Relaxed structures from a DFT study of these cases:
- an O vacancy with added N near the interface of amorphous SiO2 on amorphous InGaZnO4
- an O vacancy near the interface of amorphous SiO2 on amorphous InGaZnO4

They can include metastable forms and reference structures, such as a clean host or a free molecule. Learned potentials proposed many of the starting structures, and made any amorphous part.

A periodic cell (Ga20In20NO149Si35Zn20, charge +4, net moment 1 μB), relaxed in r2SCAN:
245
Lattice="11 0 0 0 11 0 0 0 26.3236" pbc="T T T"
O 6.868 4.644 0.04
Si 9.28 10.147 0.035
O 4.747 10.371 0.016
O 7.615 9.949 0.119
O 6.732 1.946 0.363
O 1.525 7.645 0.406
O 9.737 0.585 0.474
Zn 8.817 2.199 0.571
O 4.648 3.775 0.551
O 2.05 10.484 0.621
Ga 6.309 0.211 0.67
O 2.206 2.502 0.709
Zn 0.413 5.818 0.691
In 5.311 5.836 0.888
O 9.476 6.195 1.02
O 9.972 9.093 1.148
O 6.315 7.733 1.301
Ga 0.853 9.174 1.333
In 8.383 7.705 1.762
Zn 3.047 3.814 1.955
In 1.931 1.001 2.141
O 9.01 3.2 2.204
O 1.032 4.686 2.263
O 6.266 10.796 2.447
Zn 5.21 9.143 2.635
O 4.325 5.301 2.688
Ga 10.667 3.514 2.852
O 1.431 7.764 2.985
O 0.881 10.222 2.963
O 3.651 10.455 3.118
O 6.001 2.679 3.17
O 0.46 1.931 3.316
N 0.32 7.263 3.256
O 3.191 2.285 3.379
Zn 7.861 2.352 3.468
O 8.241 8.491 3.665
Ga 5.612 4.351 3.764
In 5.016 0.986 3.926
O 7.024 5.514 3.937
Zn 3.922 6.701 4.021
Zn 7.505 10.242 3.984
O 5.202 8.036 4.222
Ga 2.257 9.929 4.206
O 8.607 0.777 4.327
Zn 0.826 5.483 4.3
O 10.331 4.293 4.569
In 10.675 0.585 4.703
In 9.927 8.091 4.885
O 2.496 6.021 4.991
Zn 6.862 7.257 4.97
Ga 2.642 2.161 5.176
O 6.075 10.681 5.213
O 1.87 0.459 5.336
O 4.783 4.491 5.426
In 8.409 4.801 5.394
O 2.777 8.843 5.548
O 7.301 3.025 5.598
O 10.848 9.717 5.657
O 8.602 6.834 5.842
O 4.339 1.808 5.877
O 0.229 6.809 6.045
Zn 4.999 9.201 5.997
O 1.863 3.523 6.145
O 10.191 1.698 6.433
Ga 3.225 4.862 6.4
In 8.015 1.201 6.478
Zn 10.891 3.499 6.527
Ga 1.951 7.424 6.46
Ga 5.67 3.381 6.699
O 6.235 7.865 6.952
O 8.333 10.266 7.127
O 9.434 4.662 7.3
In 2.039 10.375 7.272
O 3.137 6.358 7.449
Ga 10.056 6.478 7.527
Zn 10.172 9.649 7.579
O 4.217 10.077 7.593
Ga 4.501 0.898 7.663
O 6.156 1.708 7.654
O 6.56 4.793 7.674
O 3.972 3.789 7.893
Ga 7.572 8.765 7.881
O 1.525 8.486 8.005
O 2.72 1.22 8.106
O 9.265 7.999 8.228
Zn 5.614 6.568 8.358
Zn 10.357 1.499 8.508
O 8.488 2.134 8.527
Ga 2.387 2.946 8.541
O 0.358 10.851 8.492
Ga 7.943 3.966 8.646
O 0.538 3.163 8.734
O 0.436 5.997 8.726
In 2.27 6.959 9.379
Ga 6.737 1.45 9.505
O 4.331 7.651 9.506
O 6.904 9.246 9.542
O 4.955 0.705 9.731
Ga 10.777 4.594 9.706
Zn 4.824 4.12 9.822
In 4.778 9.604 9.823
O 8.941 4.918 9.9
O 6.584 3.274 9.997
Zn 0.864 9.698 10.118
O 3.123 3.002 10.283
O 6.276 6.139 10.376
O 3.495 5.54 10.539
O 2.805 10.101 10.781
O 10.229 10.466 10.84
O 7.562 0.735 10.979
In 3.088 1.099 11.034
O 1.331 8.005 11.024
In 8.319 9.674 11.025
Ga 7.932 5.91 11.163
O 0.537 4.988 11.334
Ga 4.766 6.755 11.292
O 9.773 2.586 11.403
Zn 2.371 4.294 11.541
O 8.924 7.381 11.644
Ga 10.537 0.963 11.899
In 7.761 2.674 11.89
O 1.25 1.634 11.99
O 4.785 8.539 12.03
In 0.125 6.947 12.348
O 5.689 2.642 12.545
O 7.629 4.701 12.533
Zn 10.545 3.91 12.643
In 2.699 8.951 12.775
O 4.554 5.776 13.043
O 7.567 9.508 12.954
O 3.582 1.139 13.098
O 9.896 0.094 13.445
O 2.182 6.898 13.359
O 2.455 4.201 13.462
Si 5.069 1.509 13.583
O 10.198 5.57 13.641
Zn 8.51 7.892 13.598
Ga 5.749 9.178 13.579
O 5.919 0.166 13.713
O 10.401 8.436 13.678
O 1.353 10.21 13.739
In 6.025 4.444 13.867
Si 3.107 5.659 13.896
Zn 7.904 0.203 13.966
In 1.839 2.079 14.009
O 8.19 2.147 14.03
O 10.821 2.732 14.139
Si 10.827 9.923 14.161
O 6.597 7.692 14.396
O 4.062 9.232 14.522
O 5.116 2.672 14.738
Si 9.438 2.611 14.999
Si 9.768 5.519 15.209
O 8.66 6.716 15.432
O 9.076 4.096 15.534
O 3.463 5.68 15.466
O 6.403 5.298 15.611
Si 7.009 6.76 15.679
O 10.369 10.064 15.722
O 2.271 2.061 15.935
O 0.068 5.732 16.111
Si 4.025 9.702 16.109
O 9.714 1.597 16.212
O 5.358 10.608 16.263
O 7.881 10.824 16.371
O 2.725 10.544 16.535
Si 9.495 0.054 16.655
O 4.414 3.738 17.001
Si 3.606 5.129 17
O 6.645 7.459 17.073
O 4.202 8.463 17.108
Si 6.501 0.202 17.221
Si 2.473 1.045 17.154
O 6.281 1.801 17.35
O 2.105 4.951 17.593
Si 0.604 5.56 17.623
Si 5.247 7.521 17.908
Si 4.959 2.557 17.951
O 4.473 6.108 17.965
O 1.186 1.049 18.124
O 3.772 1.457 18.055
O 0.634 7.053 18.248
O 9.861 10.842 18.195
O 10.587 4.626 18.475
O 6.497 10.54 18.69
Si 10.878 0.812 19.028
O 10.021 2.163 19.293
O 5.72 8.111 19.348
O 5.386 3.178 19.386
O 2.639 8.16 19.608
Si 1.185 7.445 19.703
Si 10.335 3.671 19.758
Si 5.883 9.648 19.892
O 4.368 10.036 20.332
O 0.302 0.127 20.416
O 3.148 4.089 20.377
O 0.185 8.477 20.448
O 0.673 3.561 20.645
Si 4.726 3.945 20.633
O 1.347 6.093 20.57
O 9.158 4.268 20.739
O 5.277 5.46 20.855
Si 3.344 8.907 20.868
Si 1.792 4.624 21.043
O 6.762 9.843 21.233
Si 0.616 9.809 21.276
O 2.179 9.668 21.695
O 4.056 7.752 21.781
O 4.992 3.115 21.997
Si 5.013 6.486 22.071
Si 8.853 4.07 22.311
O 7.586 3.109 22.529
O 6.474 7.026 22.487
O 1.945 4.704 22.65
O 10.799 9.902 22.652
Si 6.729 10.447 22.749
O 6.087 0.928 22.843
O 8.904 8.08 22.916
Si 6.137 2.525 22.956
O 10.2 3.553 23.044
O 8.517 5.467 23.179
O 8.293 10.639 23.176
O 4.376 5.635 23.335
Si 7.831 6.957 23.3
Si 9.445 9.541 23.39
Si 2.922 5.103 23.841
O 5.967 9.481 23.785
O 5.809 2.997 24.488
Si 10.581 3.504 24.613
O 2.295 6.394 24.638
O 2.969 3.779 24.802
O 0.736 2.404 24.857
O 7.524 7.043 24.929
O 2.88 9.14 24.947
O 3.019 0.998 25.047
O 9.797 9.513 24.978
O 9.127 3.227 25.335
O 10.902 4.975 25.293
Si 2.265 2.434 25.394
In 6.037 8.527 25.535
In 8.706 5.323 25.622
Si 2.717 7.628 25.566
Si 3.196 10.537 25.738
Si 5.965 3.279 26.059
O 4.244 7.302 26.116

A periodic cell (Ga20In20NO149Si35Zn20, charge +2, net moment 1 μB), relaxed in r2SCAN:
245
Lattice="11 0 0 0 11 0 0 0 26.3236" pbc="T T T"
O 6.87 4.576 0.018
Si 9.269 10.091 0.066
O 7.6 9.916 0.16
O 6.722 1.893 0.341
O 9.729 0.539 0.465
O 4.641 3.731 0.533
O 1.518 7.586 0.46
Zn 8.799 2.147 0.59
Ga 6.261 0.161 0.657
O 2.215 2.448 0.717
Zn 0.443 5.818 0.666
O 2.042 10.411 0.693
In 5.317 5.78 0.876
O 9.524 6.122 1.09
O 6.453 7.529 1.152
O 9.973 9.036 1.161
Ga 0.86 9.096 1.485
In 8.403 7.64 1.8
Zn 3.016 3.808 1.952
In 1.916 0.99 2.185
O 9.005 3.189 2.199
O 1.056 4.651 2.185
O 6.19 10.89 2.445
O 4.262 5.315 2.653
Ga 10.657 3.556 2.84
O 0.729 10.312 3
O 1.814 8.001 3.104
Zn 5.09 9.418 3.099
O 5.978 2.793 3.179
O 3.486 10.599 3.18
O 0.457 1.993 3.328
N 0.588 7.407 3.345
O 3.155 2.363 3.424
Zn 7.829 2.461 3.513
O 8.203 8.552 3.639
Ga 5.571 4.476 3.773
Zn 3.599 6.828 3.756
In 4.968 1.125 3.924
O 7.039 5.575 3.897
Zn 7.492 10.309 3.983
Zn 0.841 5.613 4.111
O 5.08 7.912 4.207
Ga 2.11 9.883 4.22
O 8.549 0.845 4.364
O 10.354 4.401 4.533
In 10.647 0.633 4.674
In 10.005 8.14 4.745
Zn 6.837 7.321 4.919
O 2.472 6.003 5.021
O 5.837 10.495 4.991
Ga 2.615 2.165 5.221
O 1.819 0.487 5.357
O 4.81 4.505 5.449
In 8.422 4.916 5.394
O 7.344 3.112 5.591
O 2.739 8.904 5.627
O 10.805 9.78 5.65
O 8.62 6.952 5.776
O 4.333 1.812 5.886
Zn 4.873 9.111 6.037
O 0.217 6.927 6.082
O 1.908 3.521 6.266
O 10.247 1.805 6.395
Ga 3.253 4.912 6.382
In 8.12 1.343 6.516
Zn 10.92 3.626 6.464
Ga 1.935 7.449 6.512
Ga 5.704 3.447 6.731
O 6.219 7.873 6.928
O 8.256 10.348 7.065
O 9.471 4.764 7.287
In 2.033 10.421 7.279
O 3.103 6.369 7.477
Ga 10.064 6.59 7.532
Zn 10.11 9.747 7.525
O 6.197 1.734 7.61
O 6.636 4.876 7.637
O 4.228 10.096 7.621
Ga 4.525 0.917 7.665
Ga 7.54 8.823 7.82
O 4.05 3.832 7.902
O 2.74 1.253 8.101
O 1.568 8.547 8.095
O 9.237 8.096 8.223
Zn 5.683 6.582 8.4
Zn 10.433 1.603 8.496
O 8.555 2.214 8.498
Ga 2.421 2.995 8.486
O 0.326 10.905 8.459
Ga 7.98 4.028 8.642
O 0.576 3.24 8.745
O 0.42 6.104 8.765
In 2.312 6.971 9.416
Ga 6.753 1.476 9.477
O 4.373 7.641 9.511
O 6.897 9.237 9.507
O 4.984 0.731 9.69
Ga 10.801 4.661 9.699
In 4.782 9.613 9.81
O 6.628 3.311 9.917
Zn 4.843 4.099 9.882
O 8.968 4.934 9.924
Zn 0.907 9.679 10.053
O 3.129 3.019 10.255
O 6.308 6.14 10.409
O 3.518 5.544 10.574
O 2.834 10.134 10.754
O 7.652 0.717 10.866
In 8.364 9.659 10.942
O 10.298 10.417 10.856
In 3.145 1.131 11.055
O 1.376 8.017 11.061
Ga 7.945 5.871 11.226
O 0.558 4.99 11.342
Ga 4.798 6.74 11.335
O 9.773 2.555 11.411
Zn 2.382 4.278 11.548
O 8.963 7.344 11.65
Ga 10.579 0.946 11.888
In 7.744 2.652 11.866
O 1.279 1.65 11.993
O 4.788 8.54 12.022
O 5.69 2.515 12.327
In 0.149 6.937 12.363
Zn 10.562 3.875 12.63
O 7.604 4.659 12.572
In 2.711 8.957 12.757
O 7.59 9.505 12.858
O 3.601 1.126 13.11
O 4.585 5.758 13.072
O 9.915 0.082 13.435
O 2.202 6.895 13.368
Si 5.119 1.561 13.547
O 2.476 4.201 13.47
Ga 5.764 9.223 13.544
O 10.216 5.54 13.638
Zn 8.515 7.912 13.568
O 5.939 0.159 13.66
O 10.411 8.42 13.691
O 1.364 10.193 13.739
Zn 7.91 0.207 13.851
In 5.973 4.258 13.917
Si 3.132 5.66 13.901
In 1.905 2.087 14.031
O 8.216 2.129 14.02
O 10.85 2.714 14.14
Si 10.838 9.912 14.156
O 6.63 7.762 14.386
O 4.077 9.234 14.507
O 5.131 2.569 14.782
Si 9.464 2.586 14.989
Si 9.755 5.497 15.194
O 8.65 6.693 15.409
O 9.085 4.068 15.533
O 3.435 5.693 15.484
O 6.367 5.326 15.558
Si 6.995 6.766 15.633
O 10.377 10.051 15.717
O 2.097 2.082 16.003
O 0.044 5.73 16.119
Si 4.044 9.723 16.08
O 9.727 1.58 16.217
O 5.382 10.612 16.258
O 7.894 10.805 16.418
O 2.74 10.572 16.482
Si 9.504 0.037 16.654
O 4.393 3.767 17.045
Si 3.594 5.147 17.014
O 6.637 7.462 17.039
O 4.197 8.494 17.103
Si 6.51 0.211 17.225
Si 2.464 1.044 17.154
O 6.312 1.808 17.376
O 2.092 4.979 17.618
Si 0.581 5.55 17.624
Si 4.968 2.56 17.925
Si 5.246 7.537 17.878
O 3.79 1.45 18.016
O 4.456 6.139 17.969
O 1.254 0.954 18.222
O 9.898 10.797 18.188
O 0.577 7.035 18.276
O 10.582 4.59 18.473
O 6.475 10.552 18.705
Si 10.898 0.751 19.048
O 10.049 2.113 19.275
O 5.724 8.107 19.328
O 5.38 3.147 19.388
O 2.61 8.136 19.612
Si 10.34 3.62 19.743
Si 1.159 7.416 19.719
Si 5.87 9.636 19.887
O 4.351 10.005 20.335
O 3.141 4.063 20.398
O 0.249 0.081 20.468
O 0.168 8.437 20.489
O 0.67 3.53 20.648
Si 4.721 3.903 20.635
O 1.337 6.062 20.579
O 9.145 4.183 20.715
O 5.278 5.414 20.872
Si 3.333 8.872 20.867
Si 1.781 4.596 21.056
O 6.74 9.801 21.238
Si 0.604 9.767 21.317
O 2.176 9.634 21.705
O 4.049 7.709 21.77
O 4.979 3.056 21.991
Si 5.003 6.445 22.082
Si 8.841 4.003 22.289
O 7.572 3.043 22.515
O 6.459 6.984 22.503
O 1.917 4.683 22.663
O 10.818 9.843 22.711
Si 6.734 10.393 22.76
O 6.072 0.866 22.855
O 8.896 8.043 22.875
Si 6.123 2.466 22.953
O 10.177 3.478 23.04
O 8.523 5.418 23.09
O 8.306 10.606 23.144
O 4.347 5.596 23.339
Si 7.848 6.895 23.269
Si 9.432 9.489 23.402
O 6.017 9.415 23.814
Si 2.9 5.057 23.862
O 5.788 2.946 24.476
Si 10.552 3.471 24.614
O 2.281 6.332 24.687
O 2.951 3.711 24.791
O 0.709 2.376 24.876
O 7.585 6.968 24.894
O 2.825 9.085 24.977
O 9.733 9.439 24.993
O 2.951 0.922 25.059
O 10.873 4.955 25.264
Si 2.24 2.375 25.408
O 9.113 3.194 25.353
Si 2.704 7.578 25.614
In 6.08 8.451 25.569
In 8.71 5.295 25.687
Si 3.153 10.473 25.781
Si 5.959 3.227 26.048
O 4.237 7.262 26.126
O 4.723 10.329 26.309

A periodic cell (Ga20In20NO149Si35Zn20, charge +3), relaxed in r2SCAN:
245
Lattice="11 0 0 0 11 0 0 0 26.3236" pbc="T T T"
O 4.719 10.355 0.003
O 6.879 4.634 0.06
O 7.583 9.946 0.108
Si 9.25 10.114 0.053
O 6.714 1.94 0.344
O 1.511 7.616 0.37
O 9.714 0.558 0.459
O 4.637 3.79 0.522
Ga 6.277 0.208 0.647
Zn 8.808 2.178 0.579
Zn 0.465 5.754 0.623
O 2.024 10.428 0.614
O 2.267 2.423 0.68
In 5.309 5.829 0.893
O 9.529 6.183 1.05
O 9.935 9.075 1.185
O 6.337 7.702 1.284
Ga 0.824 9.121 1.364
In 8.378 7.645 1.819
Zn 3.016 3.804 1.936
In 1.966 0.955 2.134
O 1.065 4.608 2.143
O 9.028 3.198 2.192
O 6.255 10.818 2.427
O 4.333 5.286 2.685
Zn 5.223 9.173 2.67
Ga 10.704 3.502 2.819
O 1.194 7.542 2.757
O 0.899 10.144 3.001
O 3.642 10.502 3.089
O 0.452 1.878 3.244
O 6.025 2.704 3.153
O 3.188 2.296 3.378
N 0.277 7.084 3.425
Zn 7.888 2.387 3.489
O 8.163 8.514 3.678
Ga 5.635 4.37 3.765
In 5.022 1.028 3.909
O 7.053 5.536 3.925
Zn 3.919 6.684 4.003
Zn 7.488 10.285 3.99
O 5.194 8.018 4.196
Ga 2.292 9.969 4.226
O 8.614 0.792 4.344
Zn 0.801 5.444 4.458
O 10.335 4.215 4.563
In 10.692 0.606 4.702
In 9.901 8.17 4.85
O 2.515 6.027 5.005
Zn 6.862 7.267 4.986
Ga 2.667 2.183 5.187
O 6.013 10.661 5.17
O 1.89 0.478 5.339
O 4.812 4.515 5.428
In 8.433 4.82 5.4
O 2.805 8.824 5.504
O 7.328 3.04 5.577
O 10.844 9.755 5.686
O 8.636 6.857 5.836
O 4.369 1.842 5.863
O 0.244 6.871 6.025
Zn 4.975 9.192 5.99
O 1.87 3.568 6.098
O 10.243 1.691 6.448
Ga 3.255 4.875 6.415
In 8.074 1.247 6.501
Ga 1.978 7.443 6.466
Zn 10.92 3.492 6.576
Ga 5.694 3.401 6.704
O 6.234 7.869 6.934
O 8.316 10.284 7.107
O 9.477 4.693 7.288
In 2.03 10.409 7.294
O 3.15 6.373 7.46
Ga 10.057 6.524 7.504
O 6.182 1.713 7.627
O 6.613 4.831 7.621
Zn 10.16 9.694 7.598
O 4.202 10.088 7.578
Ga 4.515 0.905 7.651
O 3.996 3.81 7.9
Ga 7.563 8.78 7.868
O 2.726 1.271 8.03
O 1.552 8.51 7.991
O 9.265 8.034 8.222
Zn 5.626 6.571 8.376
O 8.53 2.173 8.496
O 0.362 10.871 8.526
Zn 10.381 1.529 8.571
Ga 2.429 2.961 8.588
Ga 7.957 3.991 8.644
O 0.573 3.202 8.737
O 0.443 6.044 8.703
In 2.286 6.984 9.389
Ga 6.727 1.464 9.486
O 4.345 7.656 9.511
O 6.901 9.216 9.536
O 4.949 0.714 9.686
Ga 10.785 4.646 9.689
In 4.784 9.61 9.841
O 6.617 3.296 9.926
Zn 4.855 4.123 9.924
O 8.951 4.944 9.896
Zn 0.894 9.745 10.172
O 3.154 3.007 10.312
O 6.262 6.105 10.391
O 3.485 5.552 10.561
O 2.828 10.141 10.803
O 7.603 0.71 10.884
O 10.258 10.482 10.879
O 1.339 8.021 11.024
In 8.341 9.68 10.999
In 3.167 1.13 11.144
Ga 7.917 5.869 11.207
O 0.533 4.998 11.329
Ga 4.771 6.746 11.334
O 9.742 2.569 11.411
Zn 2.36 4.299 11.562
O 8.922 7.35 11.646
Ga 10.564 0.986 11.948
In 7.709 2.63 11.893
O 1.275 1.672 12.015
O 4.791 8.548 12.026
O 5.644 2.511 12.329
In 0.129 6.955 12.354
Zn 10.505 3.909 12.624
O 7.586 4.657 12.558
In 2.716 8.963 12.795
O 7.591 9.519 12.917
O 4.571 5.767 13.066
O 3.58 1.135 13.191
O 2.192 6.911 13.353
O 9.898 0.098 13.472
O 2.458 4.226 13.482
Si 5.11 1.575 13.583
O 10.195 5.566 13.636
Zn 8.497 7.896 13.581
Ga 5.761 9.231 13.564
O 5.929 0.172 13.671
O 10.39 8.431 13.682
O 1.345 10.192 13.734
In 5.971 4.284 13.93
Si 3.123 5.681 13.907
Zn 7.892 0.206 13.965
O 8.197 2.143 14.037
In 1.883 2.137 14.064
O 10.823 2.735 14.12
Si 10.823 9.916 14.169
O 6.599 7.745 14.384
O 4.071 9.243 14.522
O 5.154 2.594 14.804
Si 9.451 2.608 14.995
Si 9.748 5.522 15.2
O 8.637 6.714 15.414
O 9.084 4.091 15.54
O 3.435 5.723 15.486
O 6.365 5.331 15.582
Si 6.98 6.777 15.647
O 10.375 10.051 15.735
O 2.071 2.124 16.033
O 0.043 5.764 16.111
Si 4.035 9.752 16.094
O 9.74 1.596 16.213
O 5.38 10.635 16.254
O 7.893 10.839 16.387
O 2.733 10.611 16.478
Si 9.507 0.057 16.658
Si 3.589 5.176 17.02
O 6.624 7.491 17.043
O 4.385 3.794 17.052
O 4.188 8.533 17.126
Si 6.508 0.237 17.219
Si 2.452 1.075 17.171
O 6.308 1.832 17.372
O 2.084 5.009 17.615
Si 0.576 5.588 17.619
Si 4.965 2.585 17.926
Si 5.239 7.568 17.891
O 3.785 1.476 18.022
O 4.448 6.17 17.975
O 1.242 0.971 18.24
O 9.875 10.834 18.199
O 0.579 7.073 18.269
O 10.569 4.632 18.463
O 6.489 10.57 18.693
Si 10.879 0.788 19.061
O 10.032 2.155 19.28
O 5.728 8.135 19.34
O 5.393 3.166 19.387
O 2.613 8.176 19.607
Si 10.334 3.665 19.736
Si 1.164 7.452 19.711
Si 5.88 9.669 19.886
O 4.362 10.04 20.34
O 3.152 4.094 20.375
O 0.221 0.117 20.483
O 0.171 8.469 20.486
O 0.673 3.564 20.624
Si 4.731 3.933 20.624
O 1.349 6.097 20.57
O 9.156 4.253 20.722
O 5.29 5.446 20.854
Si 3.335 8.91 20.863
Si 1.79 4.624 21.029
O 6.756 9.855 21.234
Si 0.602 9.799 21.314
O 2.176 9.675 21.698
O 4.048 7.74 21.765
O 4.98 3.096 21.992
Si 5.007 6.476 22.06
Si 8.845 4.046 22.289
O 7.576 3.087 22.497
O 6.461 7.015 22.5
O 1.93 4.69 22.639
O 10.819 9.858 22.715
Si 6.734 10.436 22.757
O 6.09 0.916 22.875
Si 6.131 2.516 22.949
O 8.897 8.055 22.91
O 10.181 3.506 23.027
O 8.512 5.44 23.152
O 8.301 10.615 23.181
O 4.365 5.614 23.317
Si 7.829 6.926 23.294
Si 9.44 9.505 23.413
Si 2.923 5.058 23.826
O 5.974 9.462 23.789
O 5.821 3.02 24.476
Si 10.559 3.481 24.596
O 2.304 6.332 24.657
O 2.971 3.715 24.759
O 0.717 2.392 24.869
O 7.537 7.009 24.925
O 2.87 9.098 24.921
O 2.973 0.932 24.993
O 9.761 9.449 25.006
O 10.878 4.971 25.238
O 9.117 3.216 25.341
Si 2.26 2.38 25.369
In 6.052 8.505 25.54
Si 2.72 7.593 25.555
In 8.715 5.316 25.653
Si 3.166 10.492 25.723
Si 5.963 3.284 26.051
O 4.247 7.29 26.111

A periodic cell (Ga20In20NO149Si35Zn20, charge +3, net moment 2 μB), relaxed in r2SCAN:
245
Lattice="11 0 0 0 11 0 0 0 26.3236" pbc="T T T"
O 6.877 4.643 0.044
Si 9.266 10.132 0.046
O 4.742 10.373 0.009
O 7.601 9.957 0.114
O 6.729 1.948 0.351
O 1.533 7.642 0.398
O 9.732 0.576 0.451
O 4.646 3.785 0.539
Zn 8.818 2.194 0.577
O 2.041 10.475 0.612
Ga 6.3 0.217 0.667
O 2.222 2.495 0.697
Zn 0.425 5.802 0.682
In 5.32 5.838 0.893
O 9.488 6.191 1.003
O 9.96 9.091 1.168
O 6.342 7.719 1.297
Ga 0.847 9.16 1.343
In 8.4 7.668 1.81
Zn 3.033 3.82 1.96
In 1.942 0.997 2.135
O 9.011 3.198 2.202
O 1.04 4.68 2.248
O 6.271 10.805 2.441
O 4.329 5.297 2.684
Zn 5.221 9.158 2.655
Ga 10.669 3.522 2.85
O 1.269 7.728 2.941
O 0.896 10.218 2.963
O 3.654 10.465 3.098
O 6.009 2.688 3.153
O 0.452 1.923 3.284
N 0.183 7.216 3.276
O 3.192 2.287 3.372
Zn 7.872 2.373 3.496
O 8.23 8.497 3.687
Ga 5.624 4.356 3.762
In 5.022 0.999 3.916
O 7.038 5.519 3.932
Zn 3.921 6.691 4.018
Zn 7.504 10.253 3.999
O 5.201 8.021 4.207
Ga 2.273 9.94 4.204
O 8.618 0.777 4.334
Zn 0.803 5.481 4.362
O 10.313 4.288 4.564
In 10.692 0.589 4.694
In 9.902 8.116 4.94
O 2.49 6.038 4.985
Zn 6.851 7.253 4.983
Ga 2.661 2.168 5.182
O 6.04 10.656 5.187
O 1.889 0.465 5.322
O 4.793 4.506 5.421
In 8.399 4.811 5.432
O 2.791 8.834 5.525
O 7.317 3.017 5.571
O 10.877 9.728 5.667
O 4.366 1.828 5.859
O 8.587 6.842 5.865
Zn 4.983 9.188 5.997
O 1.863 3.557 6.085
O 0.229 6.815 6.059
O 10.235 1.694 6.428
Ga 3.233 4.866 6.404
In 8.063 1.219 6.492
Zn 10.916 3.497 6.543
Ga 1.957 7.432 6.461
Ga 5.677 3.384 6.698
O 6.229 7.861 6.947
O 8.345 10.248 7.077
O 9.476 4.671 7.302
In 2.041 10.386 7.274
O 3.133 6.361 7.447
O 6.18 1.698 7.627
O 6.62 4.809 7.604
Ga 10.083 6.482 7.56
Zn 10.184 9.668 7.6
O 4.208 10.075 7.584
Ga 4.515 0.892 7.658
O 3.99 3.8 7.891
Ga 7.577 8.761 7.864
O 2.727 1.255 8.022
O 1.536 8.494 7.997
O 9.28 8.012 8.226
Zn 5.641 6.559 8.38
Zn 10.387 1.516 8.537
O 8.527 2.147 8.489
O 0.375 10.862 8.507
Ga 2.428 2.944 8.584
Ga 7.963 3.972 8.639
O 0.574 3.177 8.74
O 0.455 6.006 8.751
In 2.292 6.969 9.389
Ga 6.734 1.453 9.486
O 4.347 7.643 9.508
O 6.916 9.223 9.526
O 4.955 0.703 9.691
Ga 10.79 4.596 9.723
In 4.792 9.597 9.839
O 6.619 3.287 9.92
Zn 4.855 4.106 9.919
O 8.955 4.927 9.896
Zn 0.905 9.736 10.159
O 3.157 2.994 10.307
O 6.274 6.106 10.384
O 3.499 5.537 10.561
O 2.835 10.131 10.801
O 7.612 0.709 10.891
O 10.269 10.481 10.864
O 1.347 8.014 11.025
In 8.353 9.678 10.996
In 3.174 1.119 11.145
Ga 7.927 5.864 11.203
Ga 4.78 6.736 11.331
O 9.753 2.576 11.408
O 0.544 4.98 11.351
Zn 2.373 4.285 11.566
O 8.932 7.344 11.642
Ga 10.572 0.985 11.935
In 7.716 2.631 11.89
O 1.283 1.668 12.016
O 4.8 8.541 12.02
O 5.651 2.512 12.328
In 0.135 6.949 12.353
Zn 10.51 3.907 12.643
O 7.59 4.655 12.556
In 2.72 8.956 12.79
O 7.598 9.513 12.911
O 4.579 5.765 13.066
O 3.588 1.133 13.191
O 2.199 6.905 13.352
O 9.905 0.097 13.458
O 2.472 4.219 13.485
Si 5.119 1.573 13.581
O 10.194 5.57 13.641
Zn 8.504 7.892 13.578
Ga 5.767 9.229 13.559
O 5.938 0.169 13.665
O 10.396 8.431 13.678
O 1.352 10.189 13.732
In 5.979 4.281 13.932
Si 3.131 5.677 13.907
Zn 7.901 0.205 13.954
O 8.205 2.142 14.034
In 1.89 2.13 14.064
O 10.831 2.732 14.13
Si 10.828 9.916 14.162
O 6.606 7.746 14.383
O 4.076 9.245 14.517
O 5.167 2.589 14.805
Si 9.455 2.608 14.998
Si 9.749 5.524 15.205
O 8.641 6.717 15.42
O 9.084 4.091 15.54
O 3.44 5.724 15.486
O 6.37 5.332 15.582
Si 6.984 6.779 15.648
O 10.377 10.055 15.728
O 2.081 2.129 16.032
O 0.045 5.762 16.115
Si 4.038 9.755 16.088
O 9.741 1.599 16.217
O 5.382 10.64 16.249
O 7.896 10.84 16.381
O 2.737 10.615 16.474
Si 9.509 0.058 16.654
Si 3.592 5.177 17.02
O 6.626 7.493 17.043
O 4.39 3.796 17.053
O 4.192 8.536 17.12
Si 6.512 0.24 17.213
Si 2.458 1.078 17.169
O 6.313 1.834 17.372
O 2.088 5.008 17.616
Si 0.581 5.591 17.622
Si 4.97 2.587 17.927
Si 5.239 7.572 17.889
O 3.791 1.478 18.023
O 4.448 6.174 17.974
O 1.246 0.976 18.236
O 9.878 10.839 18.196
O 0.589 7.079 18.265
O 10.573 4.642 18.473
O 6.498 10.57 18.686
Si 10.881 0.795 19.056
O 10.038 2.164 19.281
O 5.727 8.14 19.337
O 5.396 3.17 19.389
O 2.62 8.192 19.599
Si 10.335 3.673 19.744
Si 1.176 7.46 19.707
Si 5.886 9.675 19.881
O 4.369 10.056 20.332
O 3.149 4.076 20.382
O 0.221 0.124 20.478
O 0.181 8.472 20.484
O 0.669 3.576 20.639
Si 4.73 3.937 20.624
O 1.37 6.103 20.561
O 9.154 4.259 20.73
O 5.27 5.457 20.843
Si 3.341 8.927 20.855
Si 1.796 4.63 21.034
O 6.762 9.861 21.228
Si 0.608 9.807 21.308
O 2.183 9.692 21.69
O 4.05 7.759 21.761
O 4.997 3.113 21.996
Si 5.006 6.492 22.05
Si 8.854 4.061 22.3
O 7.591 3.095 22.522
O 6.469 7.025 22.465
O 1.939 4.712 22.643
O 10.827 9.866 22.709
Si 6.74 10.445 22.75
O 6.095 0.924 22.866
O 8.899 8.069 22.904
Si 6.14 2.523 22.955
O 10.199 3.546 23.038
O 8.511 5.458 23.163
O 8.309 10.63 23.169
O 4.373 5.641 23.319
Si 7.822 6.948 23.284
Si 9.445 9.52 23.404
Si 2.925 5.1 23.831
O 5.987 9.469 23.784
O 5.816 3.013 24.483
Si 10.581 3.501 24.607
O 2.305 6.384 24.643
O 2.975 3.768 24.782
O 0.738 2.403 24.852
O 7.517 7.029 24.911
O 2.885 9.134 24.937
O 3.014 0.988 25.033
O 9.768 9.467 24.996
O 9.132 3.225 25.336
O 10.905 4.976 25.276
Si 2.27 2.429 25.385
In 6.054 8.525 25.544
In 8.707 5.323 25.612
Si 2.727 7.625 25.564
Si 3.191 10.53 25.733
Si 5.967 3.285 26.056
O 4.254 7.306 26.117
